DFT results

G₀W₀@r2SCAN gives orthorhombic PdSiS$_3$ (Pbam) (start: r²SCAN) a minimum direct band gap E$_g$ (G0W0 on r2SCAN) of 2.61 eV and a lowest direct bandgap relative to the fundamental bandgap (one-shot GW from r2SCAN) of 0.19 eV. HSE06 hybrid DFT gives Rb2TlGaO4 (I-4) a computed E$_{gap}$ of 2.79 eV. r2SCAN meta-GGA gives Hf4Fe7Co (P-62m) a computed E$_{gap}$ of 0.00 eV. r2SCAN+rVV10 gives triclinic Sn$_2$BiF (P$\bar{1}$) a density ρ of 6.78 g/cc, an energy above the convex hull of competing phases of 36 meV atom⁻¹, a cohesive energy (E$_{coh}$) of 3.47 eV per atom and a DOS at the Fermi level of 0.04 per eV per atom. r2SCAN meta-GGA predicts that cubic Li$_6$MnN$_4$ (P$\bar{4}$3m) has a ΔE$_f$ of -0.61 eV per atom. r2SCAN+U gives tetragonal TiRuO$_4$ (P$\bar{4}$2$_1$m) an incompressibility of 250 GPa. PBEsol+DMFT at 600 K predicts that tetragonal LuNiO$_2$ (I4$_1$/amd) (double counting: following, bands: pbesol, kelvin: 600) has a fraction of states at the poorer edge of the gap from a single magnetic species in dynamical mean-field theory of 65 %. r2SCAN+U+rVV10 predicts that triclinic Bi$_3$NiO$_6$ (P$\bar{1}$) has a computed minimum direct band gap of 1.69 eV. r2SCAN meta-GGA predicts that rhombohedral Ca$_4$PdO$_6$ (R$\bar{3}$c) has a shear modulus G of 61 GPa and a Young's modulus of 156 GPa. r2SCAN meta-GGA gives monoclinic Sr$_4$CaTi$_4$VN$_{10}$ (P2$_1$/m) a computed E$_{gap}$ of 0.00 eV. r2SCAN meta-GGA predicts that trigonal Nb$_3$C (P$\bar{3}$1m) has a ΔE$_f$ of -0.31 eV per atom. r2SCAN meta-GGA predicts that orthorhombic ordered Cd$_{0.2}$Zn$_{0.8}$O (Cmc2$_1$) has a net magnetization of 0.00 μ_B/atom. r2SCAN+rVV10 predicts that anti-Ruddlesden–Popper Ca4As2O (I4/mmm) has a density ρ of 3.46 g/cc, an energy above the convex hull of competing phases of -54 meV atom⁻¹ and a cohesive energy (E$_{coh}$) of 4.53 eV per atom. diffusion Monte Carlo on cohesion (with LDA's fixed nodes) gives orthorhombic B$_3$AsP$_2$ (Imm2) an E$_{coh}$ (DMC) of 5.01 eV per atom. r2SCAN meta-GGA predicts that the (110) surface plane of L21 ScAu$_2$In has an electron work function of 4.23 eV. HSE06 hybrid DFT predicts that monoclinic CaV$_2$TcO$_8$ (C2/m) has a net magnetization of 0.00 μ_B/atom.